First-principles data

Crystal, Case, Theory, Remark, Lowest-energy charge state throughout the monolayer WS2 gap [e]
O vacancy near the a-HfO2/monolayer-WS2 interface, "1.1 Å into the amorphous HfO2 from interface 1, at a site bonded to 2 Hf", r2SCAN+rVV10, one site in one model; shallow levels aren't counted; the defect moves or rebonds away from this site; a lower structure may be missing, 2